First-principles data

Calculations on wurtzite-derived ZnSiN₂ with DFT-PBE yield an effective mass of electrons of 0.32 m_e.

With DFT-PBE, we obtain for B2NP [P3m1] an effective mass of electrons of 0.41 m_e.

Calculations on triclinic CHfSiO₆ [No. 1] (+3% equibiaxial strain in (100), other strain components zero) with DFT-PBE yield an effective mass of electrons of 1.97 m_e.

With DFT-PBEsol, we obtain for orthorhombic HfSiO₄ [No. 65] an effective mass of electrons of 0.52 m_e.

Calculations on trigonal PtRb₂C₂ [No. 164] (fixed K₂PtC₂ cell) with TPSS yield an effective mass of electrons of 0.32 m_e.

With mBJ, we obtain for Tl3As5O9 [P31m] (remark: doubtful) an effective mass of electrons of 0.61 m_e.

Calculations on monoclinic Zr₃Si₃N₈ [No. 6] with WC yield an effective mass of electrons of 0.83 m_e.

Calculations on monoclinic Ge₂Bi₂Te₅ [No. 8] with DFT-PBEsol (remark: doubtful: the k-points may have missed a band edge, or a crossing of bands) yield an effective mass of electrons of 0.16 m_e.